{"compound": "Sr3Bi2Si3S12", "space_group": "Ia-3d, #230", "system": "(211) face", "method": "r2SCAN+rVV10", "remark": "may be polar", "surface energy [J/m2]": 0.7}
{"compound": "LiMoIn26P26", "space_group": "F-43m, #216", "system": "(110) face", "method": "r2SCAN+rVV10", "surface energy [J/m2]": 0.6}
{"compound": "Na2SrTeI2", "space_group": "Pmmn, #59", "method": "r2SCAN+rVV10", "volume [Å³/atom]": 35}
{"compound": "NbS2", "space_group": "Ama2", "method": "r2SCAN+rVV10", "volume [Å³/atom]": 20}
{"compound": "Na2BaCuGaSi3", "space_group": "Pmn21, #31", "method": "DFT-r2SCAN", "density [g/cm³]": 3.52, "energy above competing phases [meV/atom]": 26, "cohesive energy [eV/atom]": 3.36}
{"compound": "K7Na8MoC16", "space_group": "Pm, #6", "method": "DFT-r2SCAN", "volume [Å³/atom]": 19}
{"compound": "BeSiSb2", "space_group": "I-42d", "method": "r2SCAN+rVV10", "net magnetic moment [μB/atom]": 0.0}
{"compound": "alpha-CdSO4", "space_group": "Pmn21", "method": "r2SCAN+rVV10", "binding energy of a hydrogen-like donor [meV]": 130.45, "orbital radius of a hydrogen-like donor [Å]": 7.2, "static permittivity that screens a point charge": 8.3}
{"compound": "Sc2HfO5", "space_group": "Cmcm, #63", "method": "DFT-HSE06", "electronic permittivity": 3.62, "lowest optical vibration at Γ [cm⁻¹]": 92, "highest vibration at Γ, with the longitudinal shift [cm⁻¹]": 837}
{"compound": "rhombohedral potassium niobate", "lab value": "KNbO3 (perovskite type): density = 4.62 g/cm³ (X-ray cell volume)", "method": "r2SCAN+rVV10", "density [g/cm³]": 4.65, "energy above competing phases [meV/atom]": -90, "cohesive energy [eV/atom]": 6.08}
{"compound": "Mg3Ni2", "space_group": "P21/m, #11", "method": "DFT-r2SCAN", "shear modulus [GPa]": 25, "Young's modulus [GPa]": 68}
{"compound": "NaTi2Ta2N5", "space_group": "C2/m, #12", "system": "(201) face", "method": "DFT-PBEsol", "work function [eV]": 2.3}
{"compound": "beryllium bicarbonate (Be(HCO3)2)", "space_group": "C2/c, #15", "system": "(001) face", "method": "band alignment in G0W0 (on r2SCAN's bands)", "ionisation energy by G0W0 at the most stable face [eV]": 10.60, "electron affinity by G0W0 at the most stable face [eV]": 0.01}
{"compound": "HfGe2O6", "space_group": "C2/c, #15", "method": "r2SCAN+rVV10", "net magnetic moment [μB/atom]": 0.0}
{"compound": "CuZn2AlS4", "space_group": "Pc, #7", "method": "DFT-HSE06", "calculated least direct gap [eV]": 3.11}
{"compound": "AcRhSi3", "space_group": "Cmmm", "system": "(001) surface", "method": "DFT-r2SCAN", "work function [eV]": 2.4}